Cu2SO5 [C2/m] was studied in PBEsol+DMFT, where its maximum long-time d-shell magnetic moment in the paramagnetic phase equals 0.915 Bohr magnetons and its largest instantaneous d-electron local moment equals 0.962 Bohr magnetons. Within rVV10, a 2D sheet of SnGeSe2 [No. 11] (1 ML) is found to have a calculated E_gap of 1.1 eV. Within r²SCAN+rVV10, Pt incorporated on the Fe sublattice (Pt_Fe) (site 2 of 2) in Mn3Fe4 [No. 146] (1 in every 20 substituted) (remark: doubtful: the run may have ended in a false, metastable or unconverged electronic or spin state) is found to have an average DOS within approximately ±0.4 eV of the Fermi level of 0.757 states/eV per atom, a near-E_F spin polarization of -57.29 %, a total magnetization of the cell of 106.4 Bohr magnetons and a largest single-site spin moment (m_max) of 3.692 Bohr magnetons. PtNi2Ag3O6 [No. 12] was studied in DFT (PBEsol), where its average DOS within approximately ±0.4 eV of the Fermi level equals 0.338 states/eV per atom, its near-E_F spin polarization equals 79.78 %, its G_VRH equals 36.84 GPa, its polycrystalline Young's modulus (Hill) equals 102.6 GPa, its largest single-site spin moment (m_max) equals 1.122 Bohr magnetons and its VRH Poisson's ratio equals 0.392. A neutral Nb monovacancy (V_Nb) (site 2 of 7) in Ta3Nb13 [No. 38] (Ta-rich limit, 32-atom supercell) was studied in DFT (PBEsol), where its defect formation energy equals 2.8 eV. TaNi3 [P63/mmc] was studied in r²SCAN+rVV10, where its average DOS within approximately ±0.4 eV of the Fermi level equals 0.485 states/eV per atom. Within HSE12, a 2D sheet of Hf2SnSe6 [No. 162] (3-layer-thick film) is found to have a calculated minimum vertical band gap of 1.549 eV. Within PET-OMAD-S (machine-learned potential), a neutral N monovacancy (V_N) (next to 6 Sc) in ScInN2 [No. 47] (24-atom supercell, referenced to the pure elements) is found to have a defect formation energy of 4.1 eV. Within r²SCAN+SOC, Hf4VN4 [I4/m] is found to have an average DOS within approximately ±0.2 eV of the Fermi level of 0.345 states/eV per atom. Within OFR2, Cs2Rb2HgBi2 [No. 166] is found to have a calculated E_gap of 0.5 eV. Within rev-vdW-DF2, a Sr2HfS4(100) slab [No. 55] (film 18.2 angstroms in thickness) (remark: doubtful: it includes the strain energy of another functional's geometry) is found to have a surface energy of 1.0 J m-2. Within WC, MgCd2Hg2Se5 [I-4m2] is found to have a formation energy from the elements of -0.6 eV atom⁻¹. Within DFT (r2SCAN), an IrCo2(11-20) slab [No. 187] (film 6.5 angstroms in thickness) (remark: not the ground state) is found to have an average DOS within approximately ±0.2 eV of the Fermi level of 0.823 states/eV per atom, a near-E_F spin polarization of -44.28 % and a largest single-site spin moment (m_max) of 2.244 Bohr magnetons. Zr incorporated on the vanadium sublattice (Zr_V) in VNbCSn [No. 164] (1 in every 8 substituted) was studied in vdW-DF2, where its average DOS within approximately ±0.4 eV of the Fermi level equals 0.617 states/eV per atom. PtPd3Se8 [No. 12] was studied in HSE06+D3(BJ), where its average DOS within approximately ±0.4 eV of the Fermi level equals 0.249 states/eV per atom. a MgPdF6(10-10) slab [No. 148] (film 4.3 angstroms in thickness) was studied in DFT (PBEsol), where its calculated minimum vertical band gap equals 0.512 eV. A neutral In monovacancy (V_In) (site 2 of 7) in In7NAs6 [No. 160] (42-atom supercell, referenced to the pure elements) was studied in DFT (r2SCAN), where its defect formation energy equals 2.2 eV. Sc2In3N5 [No. 160] was studied in r²SCAN+D3(BJ)-ATM+SOC, where its direction-averaged hole mass m_h (harmonic mean) equals 0.533 m_e. a TaCo4Al3(100) slab [No. 139] (film 8.2 angstroms in thickness) was studied in r²SCAN+rVV10, where its magnetization M equals 0.4 μB per atom. a LiBaGaP2(100) slab [No. 12] (film 21.6 angstroms in thickness) was studied in hybrid DFT (HSE06), where its E_vac − E_VBM equals 3.6 eV. Within DFT (r2SCAN), a BaIr2PdGa4(11-20) slab [No. 166] (film 4.3 angstroms in thickness) is found to have an average DOS within approximately ±0.2 eV of the Fermi level of 0.618 states/eV per atom. Ge incorporated on the P sublattice (Ge_P) (site 3 of 6) in In5Al2NP6 [No. 1] (1 in every 12 substituted) was studied in DFT (r2SCAN), where its substitutional energy equals 2.2 eV. Within DFT (r2SCAN), Ti incorporated on the Sc sublattice (Ti_Sc) (8-fold site) in Sc4Pt3Ag [No. 166] (1 in every 16 substituted) is found to have a lattice parameter along the a axis of 4.674 Å, a lattice parameter c of 22.93 Å, a mean dopant–neighbour distance over the 8 closest atoms of 2.739 Å and a per-atom volume change ΔV/V_0 of -0.366 %. Zr incorporated on the Ga sublattice (Zr_Ga) in L12 Fe3Ga (1 in every 8 substituted) was studied in BEEF-vdW, where its average DOS within approximately ±0.4 eV of the Fermi level equals 0.681 states/eV per atom, its near-E_F spin polarization equals -54.77 %, its total magnetization of the cell equals 54.67 Bohr magnetons and its largest single-site spin moment (m_max) equals 2.369 Bohr magnetons. CsBiSSe [No. 160] was studied in DFT (r2SCAN), where its G_VRH equals 20.72 GPa, its polycrystalline Young's modulus (Hill) equals 52.44 GPa, its elastic tensor component C11 equals 65.55 GPa, its elastic tensor component C12 equals 18.61 GPa, its elastic tensor component C13 equals 24.92 GPa and its elastic tensor component C33 equals 68.47 GPa. CdHg2SeTe2 [No. 36] was studied in PET-MAD-S 1.6 (machine-learned potential), where its B_0 equals 41 GPa. Pb3Se2S [Cmcm] was studied in SOGGA, where its formation energy from the elements equals -0.5 eV atom⁻¹. Fe2Ir3 [No. 166] was studied in PBEsol+DMFT, where its maximum long-time d-shell magnetic moment in the paramagnetic phase equals 1.938 Bohr magnetons, its largest instantaneous d-electron local moment equals 2.476 Bohr magnetons and its quasiparticle mass renormalisation equals 3.316. A neutral S vacancy (5-fold site) in La4MnOS6 [P63mc] (24-atom cell) was studied in hybrid DFT (HSE06) (remark: not the ground state), where its calculated electronic gap between occupied and empty levels equals 0.641 eV, its total magnetization of the cell equals 10 Bohr magnetons and its largest single-site spin moment (m_max) equals 4.534 Bohr magnetons. Within DFT (PBEsol), Te substituting for S (next to 2 Sn and 1 Ti) in a sheet of TiSn3S2Se6 (12.5% Te) is found to have an electron work function of 5.8 eV. Within rVV10, a 2D sheet of HfVS2Se2 is found to have an average DOS within approximately ±0.4 eV of the Fermi level of 0.513 states/eV per atom, a near-E_F spin polarization of 76.91 % and a largest single-site spin moment (m_max) of 1.146 Bohr magnetons. Within r²SCAN+SOC, an AuAgCuIn(11-20) slab [No. 156] (film 7.5 angstroms in thickness) is found to have an average DOS within approximately ±0.2 eV of the Fermi level of 0.333 states/eV per atom.